When the Pd-Ag compound Pd<sub>5</sub>Ag in P4/mmm is calculated with r2SCAN+D3(BJ), the D(E) averaged from about 0.4 eV below to about 0.4 eV above E<sub>F</sub> is 1.373 states/eV per atom.
We ran r2SCAN on a hafnium atom occupying a tantalum lattice site (Hf<sub>Ta</sub>) (14-fold site) in Ta-Al compound Ta<sub>5</sub>Al<sub>3</sub> in Fmmm (1/20 substitution) and found that its unit-cell edge length a is 9.628 Å, its b is 9.639 Å, its c is 11.78 Å, its average distance from the dopant site to its 14 nearest neighbors is 3.007 Å and its change in average atomic volume is 0.731 %.
We ran PET-MAD-S 1.6 (machine-learned potential) on the (100) surface plane of Ba-Ag-Sn compound BaAg<sub>2</sub>Sn<sub>2</sub> in I4/mmm (film 9.6 angstroms in thickness) and found that its surface energy is 0.7 J/m2.
When the (010) surface of In3AlN3P in Cm (7.1 Å film) is calculated with HLE16, the conduction band minimum below the vacuum level is 4.5 eV.
We ran PET-OMAD-S (machine-learned potential) on the neutral aluminum vacancy (V<sub>Al</sub>) in In<sub>3</sub>Ga<sub>2</sub>Al<sub>2</sub>As<sub>7</sub> (indium gallium aluminum arsenide) in I-4m2 (28-atom cell, μ<sub>i</sub> = μ<sub>i</sub>(pure element)) and found that its defect formation energy is 3.5 eV.
We ran HISS on the (110) surface of BaGeP2 in I-42d (10.2 Å film) and found that its conduction band minimum below the vacuum level is 2.7 eV.
When MgLa<sub>2</sub>VO<sub>6</sub> (magnesium lanthanum vanadium oxide) in R-3 is calculated with r2SCAN, the max. atomic spin moment m<sub>s</sub> is 0.832 μB.
We ran r2SCAN on the (010) surface plane of Y<sub>6</sub>C<sub>2</sub>NTe<sub>3</sub> in C2/m (film 11.3 angstroms in thickness) and found that its workfunction is 3.1 eV.
When a gold atom occupying a platinum lattice site (Au<sub>Pt</sub>) in A15 Mo<sub>3</sub>Pt (1/8 substitution) is calculated with HSE06, the energy of substitution is 1.3 eV.
We ran HISS on an iron atom occupying a copper lattice site (Fe<sub>Cu</sub>) (4-fold site) in La-Pd-Cu-Al compound La<sub>2</sub>PdCu<sub>3</sub>Al<sub>4</sub> in C222 (1/9 substitution) (remark: doubtful: the run may have ended in a false, metastable or unconverged electronic or spin state) and found that its spin polarization near E<sub>F</sub> is 0.30 % and its net spin magnetisation per cell is 0.339 μB.
When Zr<sub>4</sub>GeC<sub>2</sub>S in P-6m2 is calculated with r2SCAN, the unit-cell edge length a is 3.387 Å, the c is 12.93 Å, the theoretical density is 6.383 g/cc, the average nearest-neighbor distance ⟨d<sub>NN</sub>⟩ is 2.437 Å and the minimum nearest-neighbour distance is 2.321 Å.
We ran r2SCAN+SOC on Sn substituting for Mg in Mg3RhPd2Ga3 in P-62m (1 in 9) (remark: doubtful: it includes the strain energy of another functional's geometry) and found that its energy of substitution is 0.5 eV.